1. α-cristobalite SiO2(101) with a single-silanol surface concentration of 4.9 × 10¹⁴ cm⁻², reaction O-SiF3* + H2O → O-SiF2(OH)* + HF (co-reactant's ligand exchange; following O-H* + SiF4 → O-SiF3* + HF; the grafted Si is bonded to one O of the surface), simulation cell of area 1.63 nm²: HSE06-D3(BJ)//r²SCAN+rVV10 with a CCSD(T) cluster correction (remark: r2SCAN+rVV10 missed its lab check on barriers; a higher saddle may lie on the way) E(TS) − E(adsorbed reactants) 1.11 eV, transition-state energy relative to the separated reactants 0.37 eV, reverse activation barrier E_a,r with respect to the adsorbed products 0.83 eV, maximum rise in energy from any state to a later one on the full reaction and desorption profile 1.11 eV